Computed values

Compound; Space group; Case; Theory; Remark; ⁹¹Zr dipolar hyperfine term T (A∥ = a_iso + 2T) [MHz]
monoclinic ZrO2; P21/c; Cl on O's site next to a vacancy of O, charge 0, spin 1/2, on the O site with 3 Zr at a mean 2.09 Å and the O site with 3 Zr at a mean 2.09 Å, about C1 symmetry, nucleus: Zr with 6 O at 2.03 to 2.32 Å, 4.01 Å from the atom with the most spin; r²SCAN on HSE06 geometries; "hardly checked against measurements for such a metal; the orbital term is left out, and may be large; the isotropic part lacks core polarization; in a test radical the isotropic part was over 25% off the all-electron value"; 1.46
HfZrO4; Pc; La on Hf's site next to interstitial H, polar orthorhombic phase, Hf and Zr in alternate (001) planes, charge +1, spin 1/2, about C1 symmetry, nucleus: Zr with 7 O at 2.01 to 2.35 Å, 2.11 Å from the atom with the most spin; r²SCAN on HSE06 geometries; "a lower, rearranged state exists; the isotropic part lacks core polarization; in a test radical the isotropic part was over 25% off the all-electron value"; 0.76